DFT results

When Pt_Cu in AgCuHgGeS4 (I-4, No. 82) (1-in-4 replacement) is calculated with PBEsol (remark: doubtful), the net spin magnetic moment per cell is 0.168 μB and the largest local magnetic moment (spin contribution) is 0.052 μB.
We ran LDA on Zn substituting for Cr in NaCaCrH6 (F-43m) (1 in 4) (remark: doubtful: the moment doesn't fit the electron count, so bands are partly filled on this k-mesh) and found that its net spin magnetic moment per cell is 8.444 μB and its largest local magnetic moment (spin contribution) is 3.113 μB.
When Hf_Zn in wurtzite zinc sulfide (1-in-18 replacement) is calculated with PBEsol+SOC (remark: doubtful: the moment doesn't fit the electron count, so bands are partly filled on this k-mesh), the net spin magnetic moment per cell is 1.717 μB, the largest local magnetic moment (spin contribution) is 0.845 μB and the largest magnitude of the atomic orbital moment μ_L is 0.209 μB.
When neutral Na_i in Na5H4F (R-3m, No. 166) (30-atom simulation cell) is calculated with PBEsol (remark: doubtful), the net spin magnetic moment per cell is 0.125 μB and the largest local magnetic moment (spin contribution) is 0.005 μB.
When S_N in CsCdN3O6 (R3, No. 146) (dopant: S, 16.7%) is calculated with HLE16, the net spin magnetic moment per cell is 0.998 μB and the largest local magnetic moment (spin contribution) is 0.316 μB.
When Fe_Zn in zinc peroxide (ZnO2) (Pa-3, No. 205) (dopant: Fe, 12.5%) is calculated with PBEsol, the net spin magnetic moment per cell is 4 μB and the largest local magnetic moment (spin contribution) is 3.416 μB.
When Mo_Ti in TiIrRhIn (I-4m2, No. 119) (1-in-8 replacement) is calculated with PBEsol (remark: doubtful), the net spin magnetic moment per cell is 0.779 μB.
We ran r2SCAN on neutral Tl_S in RbTlS (C2/m, No. 12) (36-atom simulation cell) and found that its net spin magnetic moment per cell is 1 μB and its largest local magnetic moment (spin contribution) is 0.184 μB.
When Mo_Sn in kesterite CZTSe (1-in-4 replacement) is calculated with r²SCAN+rVV10, the net spin magnetic moment per cell is 2 μB and the largest local magnetic moment (spin contribution) is 1.488 μB.
We ran r2SCAN on Si_B in MnB2GeO6 (R-3, No. 148) (1-in-8 replacement) and found that its net spin magnetic moment per cell is 19 μB and its largest local magnetic moment (spin contribution) is 4.353 μB.
We ran r2SCAN on neutral Ca_Fe in double perovskite Ca2FeOsO6 (40-atom simulation cell) (remark: doubtful: the moment doesn't fit the electron count, so bands are partly filled on this k-mesh) and found that its net spin magnetic moment per cell is 25.78 μB and its largest local magnetic moment (spin contribution) is 4.034 μB.
We ran PBEsol on Li_Zn (site 3 of 3) in MgZn3S3Te (Pm, No. 6) (dopant: Li, 8.33%) (remark: doubtful) and found that its net spin magnetic moment per cell is 0.258 μB and its largest local magnetic moment (spin contribution) is 0.045 μB.
When neutral Te_i in U2O2Te (I4/mmm, No. 139) (25-atom simulation cell) is calculated with PBEsol, the net spin magnetic moment per cell is 27.79 μB and the largest local magnetic moment (spin contribution) is 2.012 μB.
When a neutral Al vacancy (site 5 of 7) in Al7P3As4 (R3m) (42-atom cell) is calculated with r2SCAN (remark: doubtful: the moment doesn't fit the electron count, so bands are partly filled on this k-mesh), the net spin magnetic moment per cell is 1.667 μB and the largest local magnetic moment (spin contribution) is 0.406 μB.
We ran r2SCAN on Pt_Ag (4-fold site) in Ag2SiS3 (P21/c, No. 14) (dopant: Pt, 6.25%) and found that its net spin magnetic moment per cell is 1 μB and its largest local magnetic moment (spin contribution) is 0.406 μB.
When neutral Sn_I in Cs2SnCl2I2 (I4/mmm, No. 139) (35-atom simulation cell) is calculated with r2SCAN, the net spin magnetic moment per cell is 3.002 μB.
We ran r2SCAN on P_Se in Hg3Se2Cl2 (I213, No. 199) (1-in-8 replacement) and found that its net spin magnetic moment per cell is 0.998 μB and its largest local magnetic moment (spin contribution) is 0.294 μB.
When Co_Cu in Ag2CuVTe4 (P-42m, No. 111) (1-in-4 replacement) is calculated with PBEsol, the net spin magnetic moment per cell is 2 μB and the largest local magnetic moment (spin contribution) is 1.390 μB.
We ran PBEsol on Cu_Ge in phenacite-type germanium nitride (1-in-18 replacement) and found that its net spin magnetic moment per cell is 3 μB and its largest local magnetic moment (spin contribution) is 0.784 μB.
When Pt substituting for Pd in V6PdSb (Pm-3) (1 in 4) is calculated with r2SCAN (remark: doubtful), the net spin magnetic moment per cell is 11.77 μB.
When As_O (site 1 of 3) in BaTiV2O8 (C2/m, No. 12) (1-in-32 replacement) is calculated with r2SCAN, the net spin magnetic moment per cell is 0.985 μB and the largest local magnetic moment (spin contribution) is 0.184 μB.
We ran MS1 on neutral v_P (next to 1 Ga and 3 In) in In4GaP2As3 (P1, No. 1) (30-atom simulation cell) (remark: doubtful) and found that its net spin magnetic moment per cell is 0.499 μB and its largest local magnetic moment (spin contribution) is 0.057 μB.
We ran rev-vdW-DF2 on Se_I (next to 2 I) in SbI3Cl8 (P-1, No. 2) (dopant: Se, 16.7%) and found that its net spin magnetic moment per cell is 0.999 μB and its largest local magnetic moment (spin contribution) is 0.171 μB.
We ran r2SCAN on neutral Cu_In in GdCu4In (F-43m, No. 216) (24-atom simulation cell) (remark: doubtful) and found that its net spin magnetic moment per cell is 29.11 μB and its largest local magnetic moment (spin contribution) is 6.838 μB.
When neutral v_Al (site 2 of 4) in Ga4Al4N7P (Cm, No. 8) (32-atom simulation cell) is calculated with r2SCAN (remark: doubtful: a label or description may not fit the structure that was computed), the net spin magnetic moment per cell is 0.375 μB and the largest local magnetic moment (spin contribution) is 0.274 μB.
When Cd substituting for Cr in Na3CrH6 (R-3) (1 in 7) is calculated with r2SCAN, the net spin magnetic moment per cell is 17 μB and the largest local magnetic moment (spin contribution) is 2.293 μB.
When vanadium replacing Mo in α-molybdenum ditelluride (1-in-8 replacement) is calculated with rVV10 (remark: doubtful: the moment doesn't fit the electron count, so bands are partly filled on this k-mesh), the net spin magnetic moment per cell is 0.690 μB and the largest local magnetic moment (spin contribution) is 0.363 μB.
We ran r²SCAN+rVV10 on neutral Si_i in Ba3Fe3Si2TaO14 (P321, No. 150) (46-atom simulation cell) (remark: not the ground state) and found that its net spin magnetic moment per cell is 26 μB and its largest local magnetic moment (spin contribution) is 3.642 μB.
When Pt_Ni in NiC2N2S2 (C2/m, No. 12) (1-in-4 replacement) is calculated with r²SCAN+rVV10, the net spin magnetic moment per cell is 6 μB and the largest local magnetic moment (spin contribution) is 1.488 μB.
When C_O in gamma-magnesium orthosilicate (1-in-32 replacement) is calculated with PBEsol, the net spin magnetic moment per cell is 2 μB and the largest local magnetic moment (spin contribution) is 0.973 μB.
When neutral Br_i in iron oxybromide (FeOBr) (P2/c, No. 13) (24-atom simulation cell) is calculated with SOGGA11 (remark: doubtful: the cell, or its vacuum, may be too small for this result), the net spin magnetic moment per cell is 0.014 μB.
When Li_Ge in cubic indium germanate (1-in-8 replacement) is calculated with r²SCAN+rVV10, the net spin magnetic moment per cell is 3 μB and the largest local magnetic moment (spin contribution) is 0.320 μB.